Task: estimate the r²SCAN result for ordered Sc0.5In0.5N (space group #123) (ε_[110] = -0.5%, uniaxial) (remark: doubtful).
Answer: harmonic mean of the directional hole effective masses 0.527 m_0

Task: estimate the PBE+D3(BJ) result for SbVSe4 (space group #187).
Answer: net magnetic moment μ 0.2 Bohr magnetons per atom

Measurements on AlAs (F-43m) find a shear modulus of 44 GPa, a Young's modulus of 116 GPa, a C11 of 120.5 GPa (cubic, 298 K), a C12 of 57.2 GPa (zinc blende, 300 K), a C44 of 57 GPa (zincblende, 298 K) and a Poisson's ratio of 0.3 (zincblende).
Q: What does GFN1-xTB (tight binding) give for zinc blende aluminium arsenide?
A: The G_VRH is 27.43 GPa, the isotropic Young's modulus in the Voigt–Reuss–Hill (VRH) scheme is 72.39 GPa, the elastic stiffness coefficient c11 is 89.59 GPa, the elastic stiffness coefficient c12 is 55.36 GPa, the elastic stiffness coefficient c44 is 37.64 GPa and the Voigt-Reuss-Hill Poisson ratio ν_VRH is 0.319.

Experiment gives FeVO4 (P-1) a density of 3.6 g/cm³.
Q: What does PBEsol give for iron(III) vanadate (space group #65)?
A: The density is 5.178 g/cm³, the mean nearest-neighbour (NN) spacing is 1.870 angstrom, the unit-cell parameter a is 6.276 angstrom, the cell length b is 6.313 angstrom, the c-axis length is 2.764 angstrom and the average distance from the Fe site to its 6 nearest neighbors is 1.869 angstrom.

Q: What does PBEsol give for BiPtBa (space group #198)?
A: The density is 9.523 g/cm³, the mean nearest-neighbour (NN) spacing is 2.885 angstrom, the unit-cell parameter a is 7.228 angstrom and the average distance from the Bi site to its 3 nearest neighbors is 2.696 angstrom.

Q: What does PBE+D3 give for ordered InTe0.5Se0.5 (space group #160)?
A: The lowest optical phonon frequency at Γ (imaginary shown as negative) is 35.13 cm⁻¹.

Q: What does MS2 give for Ge2Mn2O5 (space group #164)?
A: The near-Fermi-level density of states (DOS, window half-width ≈ 0.2 eV) is 0.369 states/eV per atom, the spin polarisation near the Fermi level is -67.14 % and the maximum site-projected spin moment is 2.609 Bohr magnetons.

Task: estimate the r²SCAN result for MnTe2 (space group Pa-3).
Answer: net magnetic moment μ 1.1 Bohr magnetons per atom

Q: What does PBE+U give for CoMg3Sr4F16 (space group #8)?
A: The formation energy is -3.8 eV per atom.

Task: estimate the r²SCAN result for SnGeS3Se (space group Ima2).
Answer: mean atomic volume 23 A^3/atom

Task: estimate the PBEsol result for LuYO3 (space group #140) (remark: doubtful).
Answer: theoretical VBM–CBM gap 2.5 eV

Task: estimate the PET-OMat-S+D3(BJ) (machine-learned potential) result for ordered W0.5Mo0.5O2 (space group #8).
Answer: G_VRH 58.02 GPa, isotropic Young's modulus in the Voigt–Reuss–Hill (VRH) scheme 146.6 GPa and Voigt-Reuss-Hill Poisson ratio ν_VRH 0.263

Task: estimate the PBE result for Nb2ScKO6 (space group #123) (under 15 GPa).
Answer: theoretical VBM–CBM gap 0.0 eV

Task: estimate the PBE result for Zn2MgSe3 (space group #156).
Answer: density 4.386 g/cm³, mean nearest-neighbour (NN) spacing 2.503 angstrom, unit-cell parameter a 4.113 angstrom, c-axis length 20.26 angstrom and average distance from the Se site to its 4 nearest neighbors 2.524 angstrom

Task: estimate the PBE+U result for MnZnMgO4 (space group #74).
Answer: formation energy -2.2 eV per atom

Q: What does HSE06@PBE give for tetragonal scheelite NaO4I (ε_biax = -3% in the (001) plane)?
A: The theoretical lowest direct band-gap energy E_dir is 3.939 eV.